When Pd_Ta in orthorhombic LaTaO₄ (with 25% palladium) is calculated with LDA (remark: doubtful: the cells may be in different spin or electronic states, so their differences needn't come from the stated change), the highest spin magnetic moment among all atomic sites is 0.315 Bohr magnetons.